{"compound": "dissociative attachment process e + LuI₂ → I + LuI⁻ in the gas phase", "method": "PBE0-D3(BJ)//ωB97X-D3(BJ)", "remark": "not checked against measurements; includes a large, rough spin-orbit shift", "E_th (thermochemical, 0 K) [eV]": 2.66}
{"compound": "neutral Mg atom interacting with a neutral I atom in vacuum", "system": "head-on impact, CM-frame energies, lowest electronic state obtained", "method": "scalar-relativistic r²SCAN", "remark": "not checked against measurements", "internuclear separation at closest approach for E = 1000 eV [Å]": 0.535, "internuclear separation at closest approach for E = 3000 eV [Å]": 0.3588}
{"compound": "[Ga(C₂O₄)(OH)(H₂O)₃](aq)", "system": "octahedral, singlet, ligand bound by 2 carboxyl O; ligand, in any protonation state: oxalate", "method": "ωB97M-V/SMD//B3LYP-D4 with 12 explicit outer waters", "total IAO charge on the outer water molecules [e]": 0.14}
{"compound": "low-density amorphous InGaZnO₄ (5.24 g/cm³)", "system": "In atom (bonded to 5 O; 2.85 Å from the defect) at interstitial H (charge -1; as H on metal; nearest metals In at 1.8 Å, In at 2.9 Å, Zn at 3.3 Å, In at 3.4 Å and Zn at 3.5 Å)", "method": "HSE06 on r²SCAN geometries", "remark": "such values missed their lab check, which had only other elements; a learned potential made the glass; usually not the lowest form at this charge", "¹¹⁵In nuclear quadrupole coupling constant (C_Q) [MHz]": 313}